Simulation summary

ordered CdSe0.75Te0.25 [P3m1], antimony at the cadmium position (Sb_Cd) (site 2 of 4), 1 out of 16
functional: r²SCAN
remark: doubtful
substitution energy: 2.58 eV

MoWSe3Te [Pmc2_1], ultrathin sheet, number of layers: 2
functional: GGA-PBE
remark: doubtful
electron affinity: 4.28 eV

ordered Zr0.5Ti0.5Te2 [P2/m]
functional: PBE+D3(BJ)
mean spacing of the layers: 6.426 Å

HfNiSi [F-43m], (110) surface, 10.1 Å film
functional: GGA-PBEsol
work function: 4.08 eV